Computed values

## Pd2Ni (I4/mmm, No. 139), (100) face, 5.4 Å thick film
r2SCAN results
net magnetization: 0.56 Bohr magnetons per atom

## Rh5Pt2 (I4/mmm, No. 139), (100) face, 4.0 Å thick film
BLYP results
mean density of states in a window of roughly ±0.2 eV centred on E_F: 2.274 states/eV per atom